1. LuBO3 (space group Cm): r2SCAN total magnetic moment per atom 0.0 μ_B/atom